{"compound": "4H-carborundum", "space_group": "No. 186", "system": "Mn_i", "method": "DD-RSH-CAM", "shortest Mn–C bond length, q = +2 [Å]": 2.03, "shortest Mn–C bond length, q = 0 [Å]": 1.94, "shortest Mn–C bond length, q = -1 [Å]": 1.95}